PBEsol gives Cd₃Au₄Mn [I4/mmm] an average DOS within approximately ±0.2 eV of the Fermi level of 0.282 states/eV per atom, a spin polarization P close to the Fermi level of -5.89 %, a maximum site-projected spin moment of 3.887 μ_B, an E_MAE (easy axis > 0) of -0.219 meV/atom, a uniaxial magnetocrystalline anisotropy constant Ku (positive for easy axis) of -1.984 MJ/m³ and an orbital magnetic moment of the most magnetic element of -0.011 μ_B.

GLLB-SC predicts that B₄P₃As [I4̄2m] (-1% uniaxial strain parallel to [001]) has a calculated smallest direct gap of 1.692 eV.

r2SCAN gives CsNpCuS3 [Cmcm] (+3% uniaxial strain along [010]) a magnetic moment of 0.50 μB per atom.

vdW-DF2 gives TiSiC₂ [P6₃mc] (+0.75% uniaxial strain parallel to [112̄0]) a calculated electronic band gap of 1.25 eV.